Calculated properties

formula & system & functional & greatest force pulling the H back [eV/Å] & rise of the H at the greatest force [Å] & angle of its flight from the normal (as the H comes clear) [degrees] & kinetic energy of its lateral motion (as the H comes clear) [eV] & kinetic energy of the slab (as the H comes clear) [eV] & largest displacement in the slab (as the H comes clear) [Å] \\
\hline
initially adsorbate-free W(110) slab with H added at an areal density of 21.2 nm⁻² & recoil ejection of H from the surface, T = 0 K, cell area A = 0.85 nm², E_recoil = 2.985 eV, outward and ⊥ surface, outermost H bound to 2 substrate W atoms, single trajectory & r2SCAN molecular dynamics & 2.18 & 0.80 & 19 & 0.01 & 0.11 & 0.36 \\